First-principles data

formula & system & theory & remark & result \\
\hline
amorphous InGaZnO4 (cooled at 3 K/ps) & In atom (bonded to 5 O; 3.08 Å from the defect) at an O vacancy (charge +2; the missing O was bonded to 1 In, 2 Ga and 1 Zn; nearest metals In at 2.2 Å, Zn at 2.4 Å, Ga at 2.5 Å, Ga at 2.8 Å and In at 3.1 Å) & LAK on r2SCAN geometries & such values missed their lab check, which had only other elements; a learned potential made the glass & quadrupole coupling C_Q of ¹¹⁵In -172 MHz \\
amorphous In-Ga-Zn oxide (In:Ga:Zn = 2:1:1) & In atom (bonded to 5 O; to 6 O without the defect; 2.56 Å from the defect) at an O vacancy (charge 0; the missing O was bonded to 4 In; nearest metals In at 1.9 Å, In at 2.2 Å, In at 2.6 Å, In at 2.7 Å and Zn at 3.2 Å) & r²SCAN & such values missed their lab check, which had only other elements; a learned potential made the glass & quadrupole coupling C_Q of ¹¹⁵In -84 MHz; field-gradient asymmetry η 0.76 \\
non-crystalline In-Ga oxide of metal composition In:Ga = 3:1 & In atom (bonded to 6 O at 2.10 to 2.30 Å), quenched, defect-free, sample ID 4 & HSE06 on r2SCAN geometries & such values missed their lab check, which had only other elements; a learned potential made the glass; the sign means little, as η is near 1 & quadrupole coupling C_Q of ¹¹⁵In 210 MHz \\
amorphous In-Zn oxide (In:Zn = 5:1) & In atom (bonded to 6 O; 3.93 Å from the defect) at an O vacancy holding one H (charge +1; as H on metal; the missing O was bonded to 3 In; nearest metals In at 2.1 Å, In at 2.3 Å, In at 2.5 Å, In at 3.1 Å and In at 3.2 Å) & r²SCAN & such values missed their lab check, which had only other elements; a learned potential made the glass & quadrupole coupling C_Q of ¹¹⁵In 95 MHz; field-gradient asymmetry η 0.78 \\
non-crystalline In$_{2}$O$_{3}$ & In atom (bonded to 6 O; to 5 O without the defect; 3.32 Å from the defect) at interstitial H (charge -1; as a hydroxyl; nearest metals In at 2.6 Å, In at 2.7 Å, In at 2.8 Å, In at 2.8 Å and In at 3.1 Å) & HSE06 on r2SCAN geometries & such values missed their lab check, which had only other elements; a learned potential made the glass; it may ionize in a larger cell; metals trap two of the electrons, and in HSE06 such forms are almost never as stable as charge +1; includes a lasting rearrangement of the glass & quadrupole coupling C_Q of ¹¹⁵In -199 MHz \\
amorphous 4:1:1 indium-gallium-zinc oxide & In atom (bonded to 5 O and 1 H; to 6 O without the defect; 2.07 Å from the defect) at an O vacancy holding one H (charge -1; as H on metal; the missing O was bonded to 3 In and 1 Zn; nearest metals Zn at 1.6 Å, In at 2.1 Å, In at 2.2 Å, In at 3.6 Å and In at 3.7 Å) & LAK on r2SCAN geometries & such values missed their lab check, which had only other elements; a learned potential made the glass; it may ionize in a larger cell; metals trap two of the electrons, and in HSE06 such forms are almost never as stable as charge +1; includes a lasting rearrangement of the glass & quadrupole coupling C_Q of ¹¹⁵In -134 MHz \\
amorphous 3:1:1 indium-gallium-zinc oxide & In atom (bonded to 5 O; 2.56 Å from the defect) at interstitial H (charge -1; as H on metal; nearest metals Zn at 1.6 Å, Zn at 1.7 Å, In at 2.6 Å, In at 2.7 Å and In at 3.5 Å) & HSE06 on r2SCAN geometries & such values missed their lab check, which had only other elements; a learned potential made the glass; usually not the lowest form at this charge; includes a lasting rearrangement of the glass & quadrupole coupling C_Q of ¹¹⁵In -334 MHz \\